- Y2Rh3Sn5 (space group No. 36), Cd at the Sn position (site 2 of 5), doped with 10% cadmium: r2SCAN density of states N(E) averaged over approximately EF ± 0.4 eV 0.477 states/eV per atom
- Sn4SiGe3 (space group Pmm2), neutral Ge vacancy (next to 2 Ge and 2 Sn), 32-atom cell: TM density of states N(E) averaged over approximately EF ± 0.4 eV 0.235 states/eV per atom
- Ru2Al3 (space group No. 139), Co at the Ru position, substituted fraction x = 1/10: PBEsol substitution energy 0.40 eV
- Mg2AgAlTe4 (space group No. 121), Sb at the Te position, substituted fraction x = 1/20: r2SCAN+rVV10 computed widest gap in the density of states around EF 1.566 eV, computed E_LUMO − E_HOMO 0.470 eV
- Zr6Bi2As (space group No. 157), Hf at the Zr position (11-fold site), substituted fraction x = 1/18: r2SCAN lattice parameter a 7.747 angstrom, lattice constant c 3.900 angstrom, average nearest-neighbor distance at the 11-coordinate dopant site 3.208 angstrom, change in average atomic volume -0.187 %
- Ag2SnTe3 (space group No. 9), Sb at the Te position (site 3 of 3), doped with 16.7% antimony: r2SCAN lattice parameter a 7.884 angstrom, unit cell dimension b 13.63 angstrom, lattice constant c 7.822 angstrom, average nearest-neighbor distance at the 4-coordinate dopant site 2.713 angstrom, change in average atomic volume -1.159 %
- TiIrCoAl (space group P4mm), Ni substituting for Ir, 1 in 8: PBEsol density of states N(E) averaged over approximately EF ± 0.4 eV 0.719 states/eV per atom
- Ni2AuGa (space group P4/mmm), neutral Au vacancy, 32-atom cell, from the pure elements: MACE-MPA-0 (machine-learned potential) formation energy 1.12 eV
- In4GaAs4Sb (space group No. 8): MACE-MPA-0+D3(BJ) (machine-learned potential) Debye temperature from elastic constants 210.0 K
- LuAgTe2(10-10) slab (space group No. 164), slab thickness = 11.1 Å: r2SCAN γ_surf 0.52 J m⁻²
- La4Zn3Ga (space group R-3m): r2SCAN-L density of states N(E) averaged over approximately EF ± 0.4 eV 0.959 states/eV per atom
- Hf3Pd2NiGaAl2, (010) slab, ~12 Å slab cut parallel to {10-10} of the hexagonal parent structure, with Au occupying the outermost Pd sites: vdW-DF-cx electron work function 4.32 eV
- Ba3Zn2Sn2 (space group No. 12), Cs at the Ba position (8-fold site), substituted fraction x = 1/12: r2SCAN+SOC density of states N(E) averaged over approximately EF ± 0.4 eV 0.529 states/eV per atom
- LiSrP (space group P-6m2), (11-20) surface, 6.4 Å film: r2SCAN mean NN distance 2.559 angstrom, film thickness t from the outermost nuclear positions 4.324 angstrom, shortest interatomic contact 2.324 angstrom
- antiperovskite Sc3InN (space group Pm-3m): r2SCAN density of states N(E) averaged over approximately EF ± 0.4 eV 0.460 states/eV per atom
- GaAl3N2Sb2 (space group No. 35), S at the Sb position, substituted fraction x = 1/8: MS-B86bl (remark: doubtful: it includes the strain energy of another functional's geometry) substitution energy -0.92 eV
- Zr2Pt2Ga(010) slab (space group No. 15), slab thickness = 8.4 Å: r2SCAN+SOC electron work function 3.74 eV
- C3N2H4I (space group No. 12): r2SCAN+D4 volume per atom 12.5 Å3/atom
- V2CSi (space group P63/mmc), neutral Si-on-V antisite, 32-atom cell, from the pure elements: optB86b-vdW (remark: doubtful: it includes the strain energy of another functional's geometry) formation energy 3.48 eV
- TiMo (space group Pmmn), (010) surface, 14.1 Å film: PET-OMAD-S (machine-learned potential) γ_surf 2.70 J m⁻²
- Hf2VS3Se3 (space group Cm), sheet, 1 layer: HSE12s computed E_gap 0.00 eV
- 4H-ZnS (space group No. 186), Sb at the Zn position (site 2 of 2), doped with 6.25% antimony: r2SCAN net magnetic moment of the simulation cell (spin only) 1.007 μ_B, largest atomic spin magnetic moment 0.285 μ_B
- IrRhZnSi(110) slab (space group No. 216), slab thickness = 8.4 Å: LDA (remark: doubtful: it includes the strain energy of another functional's geometry) γ_surf 2.00 J m⁻²
- CrGe2 (space group Pnma): HSE06 density of states N(E) averaged over approximately EF ± 0.4 eV 0.088 states/eV per atom